Q: What does r2SCAN ΔSCF on r2SCAN+rVV10 geometries give for a surface Ru atom (bonded to 9 Ru, and to S of the adsorbate; level with the adsorbate-free surface's top heavy atom; one of 2 alike) beside reacted BuSH (split into C4H9S (on Ru) and H (on Ru)) on clean Ru(0001) surface (areal coverage of 0.99 per square nanometer) (remark: its lab check passed, but had no case like this; other products may be lower)?
A: The E_B(Ru 3d5/2) (E_F = 0, calibrated to one experimental line) is 279.71 eV, the Ru 3d5/2 binding energy shift relative to the substrate peak is -0.28 eV, the initial-state contribution to the Ru 3d5/2 core-level shift relative to the substrate peak is -0.25 eV and the screening component of the substrate-referenced ruthenium 3d5/2 binding-energy shift is -0.03 eV.

Q: What does r2SCAN ΔSCF on r2SCAN+rVV10 geometries give for a surface Ru atom (bonded to H, 6 Al and 4 Ru, and to Ge of the adsorbate; 0.1 Å above the adsorbate-free surface's top heavy atom; one of 2 alike) beside reacted GeH4 (split into GeH2 (on Ru) and 2 × H (on Ru)) on clean RuAl(110) surface (areal coverage of 1.00 per square nanometer) (remark: its lab check passed, but had no case like this; its calibration, in a metal, may not carry over; other products may be lower)?
A: The E_B(Ru 3d5/2) (E_F = 0, calibrated to one experimental line) is 278.89 eV.